Computed values

| Crystal | Space group | Case | experiment | Theory | Vacuum work function [eV] |
|---|---|---|---|---|---|
| TaB | Cmcm | (150) surface | TaB (Cmcm): work function = 2.9 eV | DFT (r2SCAN) | 4.62 |
| cubic Na1 O8 Pb1 Pt6 (100) | Pm-3 | - | - | DFT-PBEsol | 4.61 |
| rhombohedral Be3 Ta1 (01-12) | R-3m | - | - | DFT (r2SCAN) | 4.21 |
| cubic C1 Ru3 V1 (310) | Pm-3m | - | - | DFT (r2SCAN) | 4.43 |
| Sc4Rh3Ir | I4/mmm | (116) surface | - | DFT (r2SCAN) | 3.74 |
| trigonal Sb1 Sn3 Te2 (01-12) | P-3m1 | - | - | r²SCAN+rVV10 | 4.55 |
| monoclinic Te5 Th2 (100) | C2/m | - | - | r²SCAN+D4 | 5.41 |
| tetragonal Na1 Pd4 Sn4 (001) | I4/m | - | - | DFT (r2SCAN) | 4.35 |
| rhombohedral Po2 Te3 (01-18) | R-3m | - | - | r²SCAN+rVV10 | 4.59 |
| tetragonal Ge1 La2 S1 (100) | I4<sub>1</sub>/amd | - | - | DFT (r2SCAN) | 3.22 |
| cubic Ca6 N1 O1 Pb2 (331) | Fm-3m | - | - | DFT (r2SCAN) | 2.81 |
| orthorhombic As2 Sc3 Se1 (010) | Immm | - | - | DFT (r2SCAN) | 3.40 |